DFT results

MACE-MPA-0 (machine-learned potential) gives infinite-layer CaCuO2 (under +5.4% shear between [001] and [100]) an elastic strain energy of 4.491 meV per atom and a τ of 2.198 GPa.
HSE06 gives trigonal SrPbMgH6 in P3m1 a calculated minimum direct band gap of 3.032 eV and a median energy of optical excitations of 5.384 eV.
optB88-vdW predicts that TiMoReSe6 in Cm (-3.6% biaxial strain in the (010) plane, other dimensions held) has a density of states within about 0.2 eV of the Fermi energy of 0.250 states/eV per atom.
SevenNet-l3i5 (machine-learned potential) predicts that trigonal In2NBi in P3m1 has a formation enthalpy of 0.2 eV atom⁻¹.